Simulation summary

PBE run on hexagonal Be2K2AsSb (P-6m2) (remark: doubtful; without LO-TO splitting) finished: highest optical phonon frequency at Γ = 755 cm⁻¹
PBEsol run on tetragonal cobalt nickel silicide Co2NiSi6 (I4/mmm) (remark: without LO-TO splitting) finished: highest optical phonon frequency at Γ = 414 cm⁻¹
PET-OMat-S (machine-learned potential) run on trigonal Au5Cu3Sn8 intermetallic (P-3m1) (remark: without LO-TO splitting) finished: highest optical phonon frequency at Γ = 202 cm⁻¹
SevenNet-0 (machine-learned potential) run on tetragonal lead hafnium titanium oxide Pb2HfTiO6 (P4/mmm) (remark: without LO-TO splitting) finished: highest optical phonon frequency at Γ = 715 cm⁻¹
PBEsol run on cubic perovskite cesium strontium fluoride (remark: without LO-TO splitting) finished: highest optical phonon frequency at Γ = 348 cm⁻¹
PET-OMat-S (machine-learned potential) run on tetragonal HfV2CN2 (I4/mmm) (remark: without LO-TO splitting) finished: highest optical phonon frequency at Γ = 654 cm⁻¹
PBEsol+D3(BJ) run on tetragonal ordered HgS0.8Se0.2 (I-4m2) (remark: without LO-TO splitting) finished: highest optical phonon frequency at Γ = 288 cm⁻¹
LDA run on monoclinic Ge6SeTe5 (Cm) (remark: without LO-TO splitting) finished: highest optical phonon frequency at Γ = 185 cm⁻¹